DFT results

ωB97X-D3(BJ) gives the product complex of the gas-phase protolysis Ta(N(CH3)2)5 + HCOOH → Ta(N(CH3)2)4(HCOO) + HN(CH3)2 (singlet) a r(H–N) for the bond made in the reaction of 1.03 Å and a H–N Mayer BO (bond made in the reaction) of 0.90.
ωB97X-D3(BJ) predicts that the transition state of the gas-phase protolysis Ru(Me-amd)2(CO)2 + N2H4 → Ru(Me-amd)(NH2NH)(CO)2 + HMe-amd (singlet path; HMe-amd: N,N'-dimethylacetamidine, Me-amd: N,N'-dimethylacetamidinate) has a length of the developing hydrogen–nitrogen bond of 1.19 Å and a Mayer bond order between the bond-forming H and N atoms of 0.59.